Simulation summary

VZn3 (space group Pm-3m) (at 8 GPa) was studied in DFT (LDA), where its electronic DOS in a window of about ±0.2 eV centered on the Fermi energy equals 0.424 states/eV per atom and its Fermi velocity averaged over the Fermi surface equals 4.017 10⁵ m/s.